First-principles data

| crystal | case | functional | remark | result |
|---|---|---|---|---|
| non-crystalline SiO2 with 4.1 surface OH groups per square nanometer | reaction O-H* + Mo(NtBu)2(NMe2)2 → O-Mo(NtBu)2(NMe2)* + HNMe2 (Mo(NtBu)2(NMe2)2 = bis(tert-butylimido)bis(dimethylamido)molybdenum) at a full inhibitor layer of acetic acid (bound by AcOH + OH* → C2H3O2* + H2O; 3.4 per nm²), 1.45 nm² cell, gas at 10 Pa | transition-state theory on rev-vdW-DF2//r2SCAN+rVV10 | not checked against measurements; an unconfirmed saddle; one patch of a glass that a learned potential made; the slab has a lower form; with estimated vibrations | Ea(from adsorbed state, 250 °C) in the Arrhenius rate law 0.63 eV; log10(k/s⁻¹) from the adsorbed state at 250 °C 5.4; decadic logarithm of the reaction probability per incident molecule at 250 °C -11.0 |
| amorphous Al2O3 with 7.2 OH per nm² | reaction O-H* + MoO2Cl2 → O-MoO2Cl* + HCl at a full inhibitor layer of trichloro(propyl)silane (bound by Si(nPr)Cl3 + H* → SiC3H7Cl2* + HCl; 2.7 per nm²), 1.11 nm² cell, gas at 10 Pa | transition-state theory on r2SCAN+rVV10 | not checked against measurements; from a constrained structure, not a true saddle; one patch of a glass that a learned potential made; the slab has a lower form; with estimated vibrations | Ea(from adsorbed state, 400 °C) in the Arrhenius rate law 0.92 eV; log10 of the frequency factor for reaction of the adsorbed molecule in s⁻¹ at 400 °C 11.4; log10(k/s⁻¹) from the adsorbed state at 400 °C 4.6; decadic logarithm of the reaction probability per incident molecule at 400 °C -7.5 |
| bare Ru(0001) surface | reaction [CHO2]* + HfCl4 → Cl* + [CHO2]HfCl3* at a full inhibitor layer of HCOOH (bound by HCOOH → CHO2* + ½ H2; 7.6 per nm²), 1.57 nm² cell, gas at 10 Pa | transition-state theory on r2SCAN+rVV10 | not checked against measurements; from a constrained structure, not a true saddle; the top may be a constrained point on the way into the layer; with estimated vibrations | Ea(from adsorbed state, 250 °C) in the Arrhenius rate law 0.80 eV; log10 of the frequency factor for reaction of the adsorbed molecule in s⁻¹ at 250 °C 13.1; log10(k/s⁻¹) from the adsorbed state at 250 °C 5.4; log10 kr (reverse reaction, kr in s⁻¹) at 250 °C 4.6; log₁₀ of the forward reaction rate per surface site (s⁻¹) at 250 °C, back reaction ignored 2.5 |
| a-Si3N4 with an areal density of 4.3 per nm² for NH2 and 4.3 per nm² for NH | reaction NH2* + BuSH → SBu* + NH3 (BuSH = butanethiol), 1.16 nm² cell, gas at 10 Pa | transition-state theory on HSE06-D3(BJ)//r2SCAN+rVV10 | r2SCAN+rVV10 missed its lab check on sticking probabilities; its edge-sharing tetrahedra may be unusually reactive; one patch of a glass that a learned potential made; the slab has a lower form | Ea(from adsorbed state, 250 °C) in the Arrhenius rate law 1.09 eV; log10(k/s⁻¹) from the adsorbed state at 250 °C 1.1; log10 kr (reverse reaction, kr in s⁻¹) at 250 °C 0.9; decadic logarithm of the reaction probability per incident molecule at 250 °C -8.7 |
| non-crystalline HfO2 with 6.7 surface OH groups per square nanometer | reaction O-H* + Hf(NMe2)4 → O-Hf(NMe2)3* + HNMe2 (Hf(NMe2)4 = tetrakis(dimethylamido)hafnium) at a full inhibitor layer of methanethiol (bound by MeSH + OH* → CH3S* + H2O; 3.3 per nm²), less one molecule per cell,, 1.19 nm² cell, gas at 10 Pa | transition-state theory on ωB97M-V//r2SCAN+rVV10 | not checked against measurements; one patch of a glass that a learned potential made; with estimated vibrations | Ea(from adsorbed state, 250 °C) in the Arrhenius rate law 0.03 eV; log10(k/s⁻¹) from the adsorbed state at 250 °C 11.9; log10 kr (reverse reaction, kr in s⁻¹) at 250 °C 11.1; decadic logarithm of the reaction probability per incident molecule at 250 °C 0.0 |